Calculated properties

According to r²SCAN+SOC, the (110) surface plane of orthorhombic Ca2LaRh (space group Cmcm, no. 63) (7.5 Å thin film) has an electronic density of states near the Fermi level (within about 0.2 eV) of 0.832 states/eV per atom.

At the SOGGA level, the (110) surface plane of monoclinic Y2NiF8 (space group C2/m, no. 12) (11.0 Å thin film) shows a largest atomic spin magnetic moment of 1.690 μ_B.

According to DFT-PBEsol, Hf2Ta2AlC3 (space group P63/mmc) has an electronic density of states near the Fermi level (within about 0.4 eV) of 0.250 states/eV per atom, an arithmetic mean of the Voigt and Reuss shear moduli of 161.7 GPa, an aggregate Young's modulus Y (VRH) of 388.8 GPa, an elastic modulus C11 of 433.6 GPa, an elastic modulus C12 of 99.71 GPa and an elastic modulus C13 of 128.0 GPa.

According to hybrid DFT (HSE06), the (010) surface of Si3CSn2 (space group Cm) (3.8 Å film) has an electron affinity (EA) of 3.91 eV.

At the DFT (r2SCAN) level, calcium-site sodium in perovskite calcium stannate (1 of 8 replaced) shows a lattice constant a of 5.684 Å, a b of 7.887 Å, a lattice parameter c of 5.520 Å, an average distance from the dopant site to its 8 nearest neighbors of 2.615 Å and a relative change in volume per atom of 0.031 %.

At the MN12-L level, oxygen-site boron (next to 1 Al and 2 W) in orthorhombic WAlO4 (space group Cmmm, no. 65) (25% B-doped) shows an electronic density of states near the Fermi level (within about 0.4 eV) of 0.301 states/eV per atom.

According to DFT-PBEsol, orthorhombic MnW2B4 (space group Immm, no. 71) has an average volume per atom of 9.1 Å³/atom.

According to mBEEF, the (110) surface plane of cubic CoPtZn2 (space group Fm-3m, no. 225) (10.4 Å thin film) has an electronic density of states near the Fermi level (within about 0.2 eV) of 0.406 states/eV per atom, a degree of spin polarisation around EF of -25.03 % and a largest atomic spin magnetic moment of 1.853 μ_B.

According to hybrid DFT (HSE06), AuCu3In (space group C2/c) has an electronic density of states near the Fermi level (within about 0.4 eV) of 0.220 states/eV per atom.

At the DFT (r2SCAN) level, the (100) surface plane of orthorhombic YBO2Se (space group Cmc21, no. 36) (8.4 Å thin film) shows an IP of 5.21 eV.

According to DFT (r2SCAN), copper-site gold in rhombohedral Nb3Mo3CuAl (space group R3, no. 146) (1 of 4 replaced) has a ΔE_sub of -0.64 eV.

According to DFT-PBEsol, a neutral iron vacancy defect (site 3 of 3) in trigonal HfTaFe4 (space group P-3m1, no. 164) (36-atom supercell, elemental reference states) (remark: doubtful) has a formation enthalpy of 2.66 eV.

At the TM level, S substituting for B in AlB2-type TiB2 (space group P6/mmm) (1 in 16) shows an electronic density of states near the Fermi level (within about 0.4 eV) of 0.265 states/eV per atom.

At the DFT (r2SCAN) level, rhombohedral BaSrSbI (space group R3m, no. 160) shows a calculated Eg^dir of 1.537 eV.

According to DFT (r2SCAN), a neutral tellurium vacancy defect (site 7 of 7) in monoclinic Mg2CdHg4Te7 (space group Cm, no. 8) (42-atom supercell, elemental reference states) has a formation enthalpy of 3.56 eV.

At the DFT (r2SCAN) level, indium-site tin in hexagonal Pd2InGa (space group P63/mmc, no. 194) (1 of 8 replaced) shows an electronic density of states near the Fermi level (within about 0.4 eV) of 0.269 states/eV per atom.

At the DFT-PBEsol level, the (10-10) surface plane of trigonal Fe7Co2 (space group P-3m1, no. 164) (13.7 Å thin film) shows a net magnetization of 2.36 μB/atom.

At the DFT-PBEsol level, silicon-site niobium (site 2 of 4) in triclinic SiO2 (silica) (space group P1, no. 1) (1 of 16 replaced) (remark: doubtful) shows a largest atomic spin magnetic moment of 0.435 μ_B.

According to DFT (r2SCAN), nickel-site copper (site 2 of 2) in tetragonal TiNi6Zn (space group P4/mmm, no. 123) (1 of 24 replaced) has a ΔE_sub of 0.23 eV.

According to WC, a neutral Zr-on-Nb antisite in Zr3NbC2N2 (space group R-3m) (32-atom cell) has an electronic density of states near the Fermi level (within about 0.4 eV) of 0.309 states/eV per atom.

According to DFT (LDA), hexagonal LiPrGe (space group P-62m, no. 189) has a net magnetization of 0.67 μB/atom.

According to DFT-PBEsol, the (10-11) surface of Ta6Co7 (space group R-3m) (4.1 Å film) has a specific surface energy of 3.28 J/m^2.

According to HLE17, tetragonal MnPd4 (space group I4/m, no. 87) (remark: not the ground state) has a net magnetization of 1.02 μB/atom.

At the DFT (LDA) level, the (0001) surface plane of rhombohedral Nb3C2 (space group R-3c, no. 167) (15.0 Å thin film) shows an electronic density of states near the Fermi level (within about 0.2 eV) of 0.502 states/eV per atom.